First-principles data

- hydroxylated monoclinic HfO2(-111), with 2.3 terminal OH and 2.3 bridging OH per nm², O atom (in C3H5O2; bonded to C, and to Hf of the surface; one of 2 alike) of reacted EtCOOH (split into C3H5O2 (on Hf) and H (on O)), coverage 0.76 per nm²: HSE06 ΔSCF on r2SCAN+rVV10 geometries (remark: its lab check passed, but had no case like this; other products may be lower) core-level O 1s binding energy (from the vacuum level of the adsorbate-free surface, calibrated to one measured line) 537.10 eV, core-level O 1s binding-energy shift (relative to the substrate's own line) 1.91 eV
- hydroxylated anatase TiO2(001), with 4.7 terminal OH per nm², O atom (in C9H21O3Ti; bonded to C and Ti; accepting an H bond from O; one of 3 alike) of the adsorbed product of the step O-H* + Ti(OiPr)4 → O-Ti(OiPr)3* + iPrOH, coverage 0.78 per nm²: HSE06 ΔSCF on r2SCAN+rVV10 geometries (remark: its lab check passed, but had no case like this; the real surface's full reconstruction is left out; the product may have lower forms) core-level O 1s binding energy (from the vacuum level of the adsorbate-free surface, calibrated to one measured line) 536.23 eV, core-level O 1s binding-energy shift (relative to the substrate's own line) 0.48 eV
- hydroxyl-terminated α-Al2O3(0001) at a bridging OH coverage of 15.3 nm⁻², surface O atom (bonded to H and 2 Al, and to Hf of the adsorbate; donating 2 H bonds to O; level with the adsorbate-free surface's top heavy atom; one of 2 alike) beside the adsorbed product of the step O-H* + HfCl4 → O-HfCl3* + HCl, surface concentration Γ = 0.73 nm⁻²: PBEsol ΔSCF on r2SCAN+rVV10 geometries (remark: its lab check passed, but had no case like this; the product may have lower forms) core-level O 1s binding energy (from the vacuum level of the adsorbate-free surface, calibrated to one measured line) 535.97 eV, core-level O 1s binding-energy shift (relative to the substrate's own line) 1.63 eV
- a-SiO2 (4.1 OH/nm²), surface O atom (bonded to H and Si, and to Al of the adsorbate; donating an H bond to O; 1.3 Å below the adsorbate-free surface's top heavy atom) beside intact adsorbed AlEt3, surface concentration Γ = 0.69 nm⁻²: PBEsol ΔSCF on r2SCAN+rVV10 geometries (remark: its lab check passed, but had no case like this; one small patch, and a learned potential made the glass; the surface is metastable, as it has a lower form; at best metastable, as a reacted form is lower) core-level O 1s binding energy (from the vacuum level of the adsorbate-free surface, calibrated to one measured line) 539.21 eV, core-level O 1s binding-energy shift (relative to the substrate's own line) 1.05 eV
- 4H-SiC(0001):OH (all top Si atoms singly terminated), surface O atom (bonded to H and Si, and to Al of the adsorbate; donating an H bond to O; 0.1 Å above the adsorbate-free surface's top heavy atom) beside intact adsorbed AlEt3, surface concentration Γ = 1.02 nm⁻²: PBEsol ΔSCF on r2SCAN+rVV10 geometries (remark: its lab check passed, but had no case like this; an idealized termination) core-level O 1s binding energy (from the vacuum level of the adsorbate-free surface, calibrated to one measured line) 537.15 eV
- pristine TiN(100), O atom (in MoO2; bonded to Mo, and to Ti of the surface; one of 2 alike) of the adsorbed product of the step MoO2Cl* → MoO2* + Cl* (earlier: MoO2Cl2 dissociates at its bond to Cl), surface concentration Γ = 0.86 nm⁻²: PBEsol ΔSCF on r2SCAN+rVV10 geometries (remark: its lab check passed, but had no case like this; the product may have lower forms) core-level O 1s binding energy (from the Fermi level, calibrated to one measured line) 529.87 eV
- hydroxylated hexagonal La2O3(0001) (10.0 OH/nm²), surface O atom (bonded to 2 H and 2 La; donating an H bond to O, donating an H bond to S; 0.1 Å above the adsorbate-free surface's top heavy atom) beside reacted EtSH (split into C2H5S (on La) and H (on O)), surface concentration Γ = 0.83 nm⁻²: PBEsol ΔSCF on r2SCAN+rVV10 geometries (remark: its lab check passed, but had no case like this; one of several forms of this termination; the surface is metastable, as it has a lower form; other products may be lower; a little less sure, as it converged slowly) core-level O 1s binding energy (from the vacuum level of the adsorbate-free surface, calibrated to one measured line) 535.90 eV
- MgO with a hydroxylated (111) face carrying bridging OH at an areal density of 13.1 nm⁻², surface O atom (bonded to 6 Mg; 2.3 Å below the surface's top heavy atom; one of 12 alike): HSE06 ΔSCF on r2SCAN+rVV10 geometries core-level O 1s binding energy (from the vacuum level, calibrated to one measured line) 532.08 eV
- bare RuAl(110), O atom (bonded to S, and to Ru of the surface) of intact adsorbed SOCl2, coverage 1.00 per nm²: PBEsol ΔSCF on r2SCAN+rVV10 geometries (remark: its lab check passed, but had no case like this; partly dissociated, with a bond stretched by over 18%; at best metastable, as a reacted form is lower) core-level O 1s binding energy (from the Fermi level, calibrated to one measured line) 531.04 eV
- amorphous Al2O3 between TiN(001) electrodes, O atom (bonded to 3 Al at 1.80 to 2.02 Å and 1 Ti at 2.10 Å; 2.0 Å into the amorphous Al2O3 from the electrode's outer plane) in a stack: LAK ΔSCF on r2SCAN geometries (remark: atoms' shifts narrowly missed their lab check; one small model of the interface; the stack has a lower, rebuilt form; the oxide's binding energies are probably too high) core-level O 1s binding energy (from the Fermi level, calibrated to one measured line) 531.91 eV
- bare non-crystalline InGaZnO4, surface O atom (bonded to Ga and In, and to Si of the adsorbate; 0.1 Å below the adsorbate-free surface's top heavy atom) beside intact adsorbed trisilylamine, surface concentration Γ = 0.86 nm⁻²: r2SCAN ΔSCF on r2SCAN+rVV10 geometries (remark: its lab check passed, but had no case like this; one small patch, and a learned potential made the glass; at best metastable, as a reacted form is lower) core-level O 1s binding energy (from the vacuum level of the adsorbate-free surface, calibrated to one measured line) 536.91 eV, core-level O 1s binding-energy shift (relative to the substrate's own line) 0.87 eV, initial-state part of the O 1s shift (relative to the substrate's own line) 0.49 eV, final-state (screening) part of the O 1s shift (relative to the substrate's own line) 0.38 eV
- clean Pt(111), O atom (in C9H9O3Ru; bonded to C; O-C 1.15 Å) of the adsorbed product of the step Ru(dmbd)(CO)3 → C9H9O3Ru* + H* (Ru(dmbd)(CO)3 dissociates at a C-H bond of one of the diene's methyls; dmbd = 2,3-dimethylbutadiene), surface concentration Γ = 0.94 nm⁻²: RPBE ΔSCF on r2SCAN+rVV10 geometries (remark: its lab check passed, but had no case like this; the program warned about the relaxation's electronic state; the product may have lower forms; a charge-transfer final state, so the main line may lie higher) core-level O 1s binding energy (from the Fermi level, calibrated to one measured line) 532.69 eV